Calculated properties

Q: What does PBE+D3(BJ) give for In4Te2SeS (space group P3m1)?
A: The volume is 31.2 Å³ per atom.

Task: estimate the r2SCAN result for Sn2HfGeAs4 (space group Cm, #8).
Answer: volume 29.1 Å³ per atom